* (11-20)-oriented CuZn surface (space group R-3m, #166), thickness t = 3.9 Å: LDA density of states within about 0.2 eV of the Fermi level 0.445 states/eV per atom
* GaP, (11-20) film, about 8 Å thick, with As for the outermost P: HSE06@PBE calculated band gap 2.24 eV